First-principles data

Formula & Space group & Case & Functional & Remark & Result \\
\hline
Hf2AuIn & I4/mmm & - & rVV10 & - & electronic density of states near the Fermi level (within about 0.4 eV) 0.856 states/eV per atom \\
Mg-Cd-Ga compound MgCd$_2$Ga & Cmcm, no. 63 & - & SG4 & doubtful: it includes the strain energy of another functional's geometry & enthalpy of formation -0.05 eV atom⁻¹ \\
NaAgCd$_2$In$_2$S$_6$ & Pc, no. 7 & 2/2 superlattice & HSE & - & mean nearest-neighbour (NN) distance of silver for a coordination number of 4 2.598 Å; mean nearest-neighbour (NN) distance of sodium for a coordination number of 4 2.699 Å \\
Ni-Hg-Al-Ga compound Ni$_3$HgAlGa & Pmmm, no. 47 & 2/2 superlattice & r²SCAN & - & electronic density of states near the Fermi level (within about 0.4 eV) 0.462 states/eV per atom \\
Hf-Ru-Cu compound HfRu$_2$Cu & P4/mmm, no. 123 & - & r²SCAN & - & enthalpy of formation -0.24 eV atom⁻¹ \\
TaTiRu2 & Pccm & 2 + 2 superlattice & PET-MAD-S 1.6 (machine-learned potential) & - & G$_H$ 86.59 GPa; VRH-averaged elastic modulus E 221.8 GPa; Poisson's ratio (Voigt–Reuss–Hill average) 0.281; isotropic aggregate V$_P$ 4.947 km/s; shear sound speed (polycrystalline) 2.731 km/s; elastic Debye temperature θ$_D$ 364.1 K \\
Pt$_2$B (platinum boride) & Pnnm, no. 58 & - & MACE-MPA-0 (machine-learned potential) & - & mean atomic volume 13.4 A^3/atom \\
V-Fe-Ru compound V$_2$FeRu & Pmma, no. 51 & 4/4 superlattice & r²SCAN & doubtful & electronic density of states near the Fermi level (within about 0.4 eV) 1.003 states/eV per atom; degree of spin polarisation around E$_F$ 27.70 %; largest on-site spin moment 2.078 Bohr magnetons \\
CaIrPtSiGe & Pmm2, no. 25 & 1/1 superlattice & HSE & - & enthalpy of formation -0.94 eV atom⁻¹ \\
SnS$_2$ (tin sulfide) & I-42d, no. 122 & - & WC & - & mean atomic volume 27.5 A^3/atom \\
3R-TaS2 & R3m & - & GGA-PBEsol & - & electronic density of states near the Fermi level (within about 0.4 eV) 0.634 states/eV per atom \\
Y3PTe2 & P-3m1 & - & LDA & doubtful: it includes the strain energy of another functional's geometry & enthalpy of formation -1.59 eV atom⁻¹ \\